crystal & symmetry & system & experimental value & functional & remark & conduction band minimum below the vacuum level [eV] \\
\hline
CaBiO2I & Cmcm & (110) surface, 5.2 Å film & - & r2SCAN meta-GGA & - & 1.80 \\
orthorhombic Cu2ZnGeS2Se2 & #31 & (110) surface plane, 10.0 Å film & - & HSE06 hybrid DFT & - & 3.51 \\
tetragonal Pb2SeTe & #141 & (100) surface plane, 9.4 Å film & - & DFT-LDA & - & 3.99 \\
Ba2TlPCl2 & P-6m2 & (11-20) surface, 4.4 Å film & - & GGA-PBEsol & - & 2.45 \\
BaZnP & - & (010) film, about 12 Å thick (on the ordered crystal's own axes) & - & HSEsol & doubtful: this k-mesh is coarse for a metal & 2.49 \\
monoclinic KAlTi2O6 & #15 & (110) surface plane, 13.5 Å film & - & vdW-DF3-opt2 & - & 2.19 \\
tetragonal Ag2CdGeS4 & #121 & (100) surface plane, 5.6 Å film & - & r2SCAN meta-GGA & - & 4.52 \\
SrTcO3 & - & film, in (110) orientation,, about 10 Å thick (on the ordered crystal's own axes), with S for the outermost O & - & r2SCAN meta-GGA & - & 4.02 \\
rhombohedral sodium hydrogen sulfide & #160 & (11-20) surface plane, 11.1 Å film & - & GGA-PBEsol & - & 2.31 \\
Fr2TaOCl5 & I4mm & (100) surface, 3.5 Å film & - & HISS & - & 2.97 \\
monoclinic NaLiZnO2 & #12 & (100) surface plane, 21.1 Å film & - & r2SCAN meta-GGA & - & 1.91 \\
orthorhombic cadmium telluride & #62 & (001) surface plane, 15.3 Å film & CdTe (zinc blende, F-43m): electron affinity = 4.28 eV (300 K) & r2SCAN meta-GGA & - & 4.08 \\
trigonal SbTeCl & #156 & ultrathin sheet, 2 layers & - & LDA+SOC & doubtful & 6.51 \\
SnTeS4 & - & neutral tin vacancy in a sheet, 36-atom cell & - & HSE06 hybrid DFT & - & 5.92 \\
Sn2PtS4Se2 & - & neutral sulfur vacancy (site 2 of 4) in a sheet, 27-atom cell & - & GGA-PBEsol & doubtful & 4.85 \\
trigonal TaMoSi2C4 & #156 & (11-20) surface plane, 6.3 Å film & - & HSE06 hybrid DFT & doubtful & 4.36 \\
tetragonal YBiSe & #129 & (100) surface plane, 4.2 Å film & - & AM05 & - & 3.73 \\
RaBe2P2 & I4/mmm & (100) surface, 11.3 Å film & - & r2SCAN+D3(BJ)-ATM & - & 3.24 \\
cubic zinc peroxide & - & (001) surface plane, 4.9 Å film & - & HSE12 & - & 2.12 \\
vacancy-ordered double perovskite cesium tin(IV) bromide & - & (111) surface plane, 12.5 Å film & - & r2SCAN meta-GGA & - & 4.52 \\
Bi2Sb2STe5 & P2/m & sheet, 1 layer & - & r2SCAN+rVV10 & - & 4.44 \\
orthorhombic K2Pd3Te4 & #69 & (001) surface plane, 6.7 Å film & - & r2SCAN meta-GGA & - & 2.86 \\
triclinic ZnVO3 & #2 & (001) surface plane, 5.0 Å film & - & GGA-PBEsol & - & 4.52 \\
monoclinic NaAuSe2 & #14 & (010) surface plane, 8.4 Å film & - & r2SCAN meta-GGA & - & 4.54 \\
Te2Se & P63mc & sheet, 1 layer & - & r2SCAN+D3(BJ) & doubtful & 4.92 \\
tetragonal CsTl2NbTe4 & #121 & (100) surface plane, 20.5 Å film & - & SCAN+rVV10 & - & 3.91 \\
Li3SbNi2O6 & C2/m & (010) surface, 4.5 Å film & - & HSE06 hybrid DFT & - & 2.76 \\
cubic thallium chloroplatinate & #225 & (111) surface plane, 22.4 Å film & - & r2SCAN+SOC & - & 5.17 \\
rhombohedral silver indium diselenide & #160 & (11-20) surface plane, 8.6 Å film & - & r2SCAN+D3(BJ) & - & 4.66 \\
monoclinic HfZrPtSe6 & #8 & ultrathin sheet, 1 layer & - & mBEEF & - & 4.83 \\
monoclinic Ga2SSeTe & #8 & (010) surface plane, 7.8 Å film & - & GGA-PBEsol & - & 3.97 \\
triclinic YAsS4 & #2 & ultrathin sheet, 1 layer & - & HSE12 & - & 4.45 \\